First-principles data

According to r2SCAN, a near-interface N dangling-bond defect (N bonded to two Si) with additional F in Si3N4/Si(001) (1.4 Å deep in a-Si3N4, measured from interface 2) (remark: one site in one model; the site was built around H, so may be tight; a lower structure may be missing; not checked against measurements) has a F binding energy (positive if bound) relative to interstitial F 4.5 Å into amorphous Si3N4, Fermi level at the VBM of Si of -1.11 eV, a F binding energy (positive if bound) relative to interstitial F 4.5 Å into amorphous Si3N4, Fermi level at mid-gap of Si of -1.87 eV and a F dissociation energy to an interstitial site 4.5 Å into a-Si3N4, EF at the Si CBM (positive if bound) of -2.63 eV.